TiPd2Zn (#139) by DFT (r2SCAN) => shear modulus 60.8 GPa, Young's modulus 163 GPa, Poisson ratio 0.34, density 9.32 g/cm³, hydrostatic bulk modulus 173 GPa, universal anisotropy index 2.3
Rb2PtHgH6 (#164) by r2SCAN+rVV10 => energy above hull 104 meV/atom, cohesive energy 2.57 eV/atom, density 4.41 g/cm³, formation energy with spin-orbit coupling -0.311 eV/atom
Mo2Pt9Zn (#123) by DFT (r2SCAN) => volume 15.2 Å³ per atom
Mg5PdPt4 (#123) by DFT (r2SCAN) => reflectance (450 nm) 61 %, reflectance (550 nm) 61 %, reflectance (633 nm) 67 %, reflectance (650 nm) 67 %